Calculated properties

With PBEsol on HSE06 geometries, we obtain for Al on Zn's site next to a vacancy of Zn in wurtzite ZnO in P63mc (charge 0, spin 1/2, about C1 symmetry, nucleus: Zn with 4 O at 1.94 to 2.00 Å, 2.0 Å from the atom with the most spin) a quadrupole coupling constant of ⁶⁷Zn of 12.6 MHz and a net spin within the atom's Voronoi cell of 0.013 electrons.

Calculations on the tin–nitrogen complex (Sn_Ga–N_O) in IGZO in P2/m, no. 10 (Ga and Zn ordered in rows, charge +1, spin 1/2, on the O site with 2 Ga and 2 Zn at a mean 2.03 Å, about C1 symmetry, nucleus: Zn with 3 O at 1.95 to 1.99 Å and 1 N at 1.98 Å, 1.98 Å from the atom with the most spin) with r²SCAN on HSE06 geometries yield a quadrupole coupling constant of ⁶⁷Zn of 8.86 MHz and a net spin within the atom's Voronoi cell of 0.008 electrons.